Task: estimate the PET-OMat-S (machine-learned potential) result for RbMg<sub>4</sub>P<sub>2</sub>Sb (space group #123).
Answer: bulk elastic modulus 26 GPa

Q: What does GGA-PBEsol give for KMg<sub>2</sub>Cd<sub>2</sub>Bi<sub>3</sub> (space group #166)?
A: The bulk elastic modulus is 26 GPa.